TcCoO$_{4}$ (No. 12) by r2SCAN+U => formation energy -1.50 eV/atom
wolframite InTaO4 (P2/c) by r²SCAN => formation energy -2.63 eV/atom